Calculated properties

According to DFT-PBE, VNbCSi [#160] (-1.5% biaxial (0001) strain at constant perpendicular cell length) has a nearest-neighbor distance averaged over all atoms of 2.208 angstrom, a distance from silicon to the closest atom in its first coordination shell of 2.640 angstrom and a longest Si–neighbour distance in the first coordination sphere of 2.996 angstrom. According to DFT-PBEsol, FePd3 [P4/mmm] (on the lattice of FeCo3) has a nearest-neighbor distance averaged over all atoms of 2.404 angstrom and an average distance from the Pd site to its 12 nearest neighbors of 2.482 angstrom. At the DFT-PBE level, WRuIr2O8 [#47] (-4.5% biaxial (001) strain at constant perpendicular cell length) shows a nearest-neighbor distance averaged over all atoms of 1.910 angstrom, a distance from ruthenium to the closest atom in its first coordination shell of 1.864 angstrom and a longest Ru–neighbour distance in the first coordination sphere of 1.976 angstrom. According to rVV10, SnZnS2 [#187] (lattice fixed to that of PbZnS2) has a nearest-neighbor distance averaged over all atoms of 2.473 angstrom and an average distance from the Sn site to its 3 nearest neighbors of 2.667 angstrom. According to DFT (r2SCAN), Co2Pd3Si10 [I4/mmm] (on the lattice of Co2Ni3Si10) has a nearest-neighbor distance averaged over all atoms of 2.279 angstrom and an average distance from the Pd site to its 8 nearest neighbors of 2.360 angstrom. At the DFT-PBEsol level, a freestanding sheet of Pb3GeSSe7 (lattice fixed to that of Sn3GeSSe7) shows a nearest-neighbor distance averaged over all atoms of 2.633 angstrom, an out-of-plane distance between the outermost atoms of 3.883 angstrom and an average distance from the Pb site to its 6 nearest neighbors of 2.767 angstrom. At the DFT (r2SCAN) level, PbMg2SeTe2 [#44] (uniaxial [010] strain of +2%, laterally clamped) shows a nearest-neighbor distance averaged over all atoms of 2.777 angstrom, a distance from tellurium to the closest atom in its first coordination shell of 2.791 angstrom and a longest Te–neighbour distance in the first coordination sphere of 3.134 angstrom. According to rVV10, SnCdSeTe [#160] (lattice fixed to that of SnGeSeTe) has a nearest-neighbor distance averaged over all atoms of 2.979 angstrom and an average distance from the Cd site to its 6 nearest neighbors of 3.023 angstrom. At the DFT-PBE level, Li2PdP2O7 [#74] (uniaxial [100] strain of +2.25%, laterally clamped) shows a nearest-neighbor distance averaged over all atoms of 1.660 angstrom, a distance from lithium to the closest atom in its first coordination shell of 1.992 angstrom and a longest Li–neighbour distance in the first coordination sphere of 2.056 angstrom. At the DFT (r2SCAN) level, ZrVC2 [C2/m] (+1.6% uniaxial strain along [100], other dimensions held) shows a nearest-neighbor distance averaged over all atoms of 2.189 angstrom, a distance from carbon to the closest atom in its first coordination shell of 2.163 angstrom and a longest C–neighbour distance in the first coordination sphere of 2.344 angstrom. At the DFT-PBE level, alpha-quartz silica [#152] (+3% biaxial (11-20) strain at constant perpendicular cell length) shows a nearest-neighbor distance averaged over all atoms of 1.626 angstrom, a distance from oxygen to the closest atom in its first coordination shell of 1.624 angstrom and a longest O–neighbour distance in the first coordination sphere of 1.629 angstrom. At the DFT (r2SCAN) level, CdGa2S4 (cadmium thiogallate) [#227] (uniaxial [001] strain of +2.4%, laterally clamped) shows a nearest-neighbor distance averaged over all atoms of 2.484 angstrom, a distance from sulfur to the closest atom in its first coordination shell of 2.478 angstrom and a longest S–neighbour distance in the first coordination sphere of 2.524 angstrom. At the DFT (r2SCAN) level, Zr2AgC [#194] (lattice fixed to that of Zr2InC) shows a nearest-neighbor distance averaged over all atoms of 2.530 angstrom and an average distance from the Ag site to its 12 nearest neighbors of 3.259 angstrom. At the DFT (LDA) level, a freestanding sheet of Sn2SeS shows a nearest-neighbor distance averaged over all atoms of 2.611 angstrom, an out-of-plane distance between the outermost atoms of 2.771 angstrom, an a-axis lattice constant of 5.851 angstrom, a lattice parameter b of 5.857 angstrom and an average distance from the Sn site to its 5 nearest neighbors of 2.871 angstrom. At the DFT-PBEsol level, GeSi4C5 [#160] (lattice fixed to that of SnSi4C5) shows a nearest-neighbor distance averaged over all atoms of 1.938 angstrom and an average distance from the Ge site to its 4 nearest neighbors of 1.989 angstrom. At the DFT-PBEsol level, BaSnZr2O6 [#123] (lattice fixed to that of SrSnZr2O6) shows a nearest-neighbor distance averaged over all atoms of 2.231 angstrom and an average distance from the Ba site to its 12 nearest neighbors of 2.931 angstrom.